Simulation summary

## layer of H adatoms on Pt(111), H areal density 10.6 atoms nm⁻²
rev-vdW-DF2 results
remark: this method missed its lab check on pure metals
average adsorption energy per H atom with respect to ½ H$_2$(g), negative for exothermic adsorption: -0.43 eV